Simulation summary

formula & symmetry & system & theory & remark & result \\
\hline
a shorted capacitor of polar (Pca21) Hf0.5Zr0.5O2 (111) between Ir(111) electrodes & - & 6 cation planes thick, ordered alloy, fcc Ir strained to fit the film, abrupt single-domain model, polarization counted from cubic fluorite, with 1/2 H added for each outermost cation at its top interface, polarized away from the top interface & RPBE on r2SCAN+rVV10 geometries & not checked against measurements; includes any change in the interface's reconstruction & energy change from the stoichiometric interface (relative to H2 at 0 K, uncorrected) -0.23 eV per H added \\
yttrium-doped AlN, hexagonal BN-like polymorph with planarity enforced, 8.33% cation-site doping & - & wz (0001) in-plane lattice, ε$_∥$ = -3%, 1 SQS, Al$_{44}$Y$_4$N$_{48}$ & GGA-PBEsol & not checked against measurements & energy relative to the wurtzite film 599.0 meV per formula unit \\
Ni(111) (clean surface) & - & ordered monolayer of the thiol C6HF5S (R-SH → RS* + ½ H2, R = pentafluorophenyl), grafting density 3.85 molecules/nm², 2 per simulation cell & rev-vdW-DF2 & this kind of calculation missed its lab check; such changes were mostly too negative & change in work function on coating -0.09 eV \\
Ti$_2$N & P4$_2$/mnm & interstitial S (S$_{\mathrm{i}}$) diffusion, S on the N site with that atom kicked out in the ground state, along the fastest diffusion direction, [001], H$_2$S and H$_2$ at 1 bar each, assuming a dilute solution and no compound formation & r2SCAN + harmonic transition-state theory & not checked against measurements; the lowest interstitial has a host atom off its site, which may take a high barrier to reach; in the undisturbed crystal it would dissolve less, bind to vacancies more strongly and perhaps move faster; one saddle of the network is mostly a move of host atoms, with an assumed prefactor; reaching this path from the most stable site may cost more & log10 of the permeability in atoms/(m s) (100 °C) 9.6; log10 of the permeability in atoms/(m s) (400 °C) 13.8; log10 of the permeability in atoms/(m s) (800 °C) 15.9 \\
Nb(CH$_3$)$_3$Cl$_2$* dissociation to Nb(CH$_3$)$_3$Cl* + Cl* on the (10$\bar{1}$2) face of Si-terminated NbSi$_2$ carrying 6.5 CH$_3$ per nm² & - & surface cell area 1.53 nm² & optB88-vdW//rev-vdW-DF2 & the same calculation in rev-vdW-DF2 missed its lab check on clean surfaces' barriers; the barrier may be far too high, as the path may not begin at the reactant's lowest pose; the surface itself rearranges; the layer rearranges into a higher form than its reference, and a lower one may exist; may include a further rebuilding of the surface; no saddle was found on the path; it binds differently on the clean surface & energy of the proposed path's top less that on the clean surface, both relative to the gas 2.59 eV \\
IrSi & Pnma & S migration by the interstitial mechanism, on the way S takes a site of Si and pushes that atom out, in the slowest direction, along [010] & RPBE + harmonic transition-state theory on rescaled r2SCAN geometries and vibrations & not checked against measurements; one saddle of the network is mostly a move of host atoms, with an assumed prefactor; most of the impurity would be trapped at vacancies, so a measured diffusivity would be lower & log10 of the diffusivity in m²/s (100 °C) -28.5; log10 of the diffusivity in m²/s (400 °C) -18.6; log10 of the diffusivity in m²/s (800 °C) -14.0; activation energy of diffusion (Arrhenius slope at 400 °C) 1.65 eV; log10 of the diffusion prefactor D0 in m²/s (400 °C) -6.2 \\
tetragonal (P42/nmc) ZrO2 with Tb on 12.5% of the cation sites and compensating vacancies on 3.12% of the O sites & - & stress-free, one quasi-random Zr28Tb4O62 cell & r2SCAN+rVV10 & - & density 6.377 g/cm³; effective polar phonon frequency 239 cm-1 \\
amorphous In-Ga oxide (In:Ga = 1:2) & - & O atom (bonded to 3 Ga; 2.69 Å from the defect) at interstitial H (charge +1; as a hydroxyl; nearest metals Ga at 2.4 Å, Ga at 2.4 Å, Ga at 3.0 Å, Ga at 3.1 Å and In at 3.4 Å) & LAK on r2SCAN geometries & such values missed their lab check; a learned potential made the glass; the sign means little, as η is near 1 & quadrupole coupling C_Q of ¹⁷O -4.17 MHz \\